First-principles data

When the point defect Bᵢ in cubic Al (aluminium) [Fm3̄m] (p(B₂H₆) = p(H₂) = 1 bar, assuming no compound formation) is calculated with r2SCAN+rVV10 on rescaled r2SCAN geometries (remark: the same calculation in r2SCAN missed its lab check on heats of solution; beyond the dilute limit, so only a formal value), the log10 of the solubility in B atoms per host atom (800 °C) is -1.1.
When one boron atom captured by a single vacancy in cubic Cu (copper) [Fm3̄m] (vacancies in thermal equilibrium, B₂H₆ and H₂ partial pressures of 1 bar each, neglecting compound formation) is calculated with r2SCAN+rVV10 on rescaled r2SCAN geometries (remark: not checked against measurements), the log10 of the solubility in B atoms per host atom (100 °C) is -13.8 and the log10 of the solubility in B atoms per host atom (400 °C) is -4.5.
We ran RPBE on rescaled r2SCAN geometries on interstitial B in W [Im-3m] (under 1 bar each of B2H6 and H2, if no compound forms) (remark: the same calculation in r2SCAN missed its lab check on heats of solution) and found that its log10 of the solubility in B atoms per host atom (100 °C) is -21.7, its log10 of the solubility in B atoms per host atom (400 °C) is -9.6 and its log10 of the solubility in B atoms per host atom (800 °C) is -3.9.
When one boron atom captured by a single vacancy in cubic Co (cobalt metal) [Fm3̄m] (ferromagnetic, equilibrium vacancy concentration, B₂H₆ and H₂ at 1 bar each, assuming no compound formation) is calculated with r2SCAN on rescaled RPBE geometries (remark: not checked against measurements; this functional tends to overestimate metals' moments; beyond the dilute limit, so only a formal value), the log10 of the solubility in B atoms per host atom (800 °C) is 1.0.